tetragonal HfTaCu$_2$Ge$_4$ (P4mm, no. 99) was studied in r²SCAN, where its total DOS at the Fermi energy calculated with SOC equals 0.17 per eV per atom.
Within r²SCAN, tetragonal Y$_3$FePt$_{12}$ (P4/mmm, no. 123) is found to have a total DOS at the Fermi energy calculated with SOC of 0.67 per eV per atom and an E$_{coh}$ (SOC) of 5.73 eV atom⁻¹.
Within r²SCAN, BaNiPdSn₂ (I4̄m2) is found to have a total DOS at the Fermi energy calculated with SOC of 0.67 per eV per atom.
Within r²SCAN, tetragonal RhPd$_2$Pt$_3$ (P4/mmm, no. 123) is found to have a total DOS at the Fermi energy calculated with SOC of 1.52 per eV per atom.
Within r²SCAN, tetragonal Ta$_2$RuSi$_2$ (P4/mbm, no. 127) is found to have a total DOS at the Fermi energy calculated with SOC of 0.16 per eV per atom and an E$_{coh}$ (SOC) of 6.69 eV atom⁻¹.
Within r²SCAN, tetragonal NbMn$_3$Pt$_{12}$ (P4/mmm, no. 123) is found to have a total DOS at the Fermi energy calculated with SOC of 0.66 per eV per atom and an E$_{coh}$ (SOC) of 5.42 eV atom⁻¹.
Within r²SCAN, MgPt7Sb2P2 (I4/mmm) is found to have a total DOS at the Fermi energy calculated with SOC of 0.45 per eV per atom.
rhombohedral KAmPo$_2$ (R$\bar{3}$m, no. 166) was studied in r2SCAN+rVV10, where its total DOS at the Fermi energy calculated with SOC equals 0.86 per eV per atom.
Within r²SCAN, monoclinic Ta$_6$Nb$_3$Zn (P2$_1$/m, no. 11) is found to have a total DOS at the Fermi energy calculated with SOC of 1.00 per eV per atom and an E$_{coh}$ (SOC) of 6.56 eV atom⁻¹.
orthorhombic Fe$_6$RhPt$_5$ (Immm, no. 71) was studied in r²SCAN, where its total DOS at the Fermi energy calculated with SOC equals 0.72 per eV per atom and its E$_{coh}$ (SOC) equals 5.18 eV atom⁻¹.
monoclinic Ag$_8$TeSe$_2$ (Cm, no. 8) was studied in r²SCAN, where its total DOS at the Fermi energy calculated with SOC equals 0.08 per eV per atom.
orthorhombic Nb$_3$Ir$_5$ (Cmmm, no. 65) was studied in r²SCAN, where its total DOS at the Fermi energy calculated with SOC equals 0.63 per eV per atom and its E$_{coh}$ (SOC) equals 6.95 eV atom⁻¹.
Within r²SCAN, trigonal ordered Hf$_{0.5}$Zr$_{1.5}$C (P$\bar{3}$m1, no. 164) is found to have a total DOS at the Fermi energy calculated with SOC of 0.57 per eV per atom and an E$_{coh}$ (SOC) of 7.04 eV atom⁻¹.
Within r²SCAN, monoclinic Y$_4$Mg$_3$Ir$_2$ (P2/m, no. 10) is found to have a total DOS at the Fermi energy calculated with SOC of 0.71 per eV per atom and an E$_{coh}$ (SOC) of 4.28 eV atom⁻¹.
Within r²SCAN, TiNiAu2 (Pmmn) is found to have a total DOS at the Fermi energy calculated with SOC of 0.47 per eV per atom.
monoclinic AgAuSe$_2$ (P2$_1$/c, no. 14) was studied in r²SCAN, where its total DOS at the Fermi energy calculated with SOC equals 0.22 per eV per atom.